First-principles data

Q: What does r2SCAN give for cubic ZrMnRuRh (F4̄3m, no. 216)?
A: The g(E_F) is 0.77 per eV per atom.

Task: estimate the r2SCAN result for orthorhombic Zr₆Zn₅Ga (Immm, no. 71).
Answer: g(E_F) 0.53 per eV per atom

Task: estimate the r2SCAN result for tetragonal VIr₅Ga₄ (P4/mmm, no. 123).
Answer: g(E_F) 0.35 per eV per atom

Q: What does r2SCAN give for tetragonal Ta₅Nb₄Au (P4/mmm, no. 123)?
A: The g(E_F) is 0.99 per eV per atom.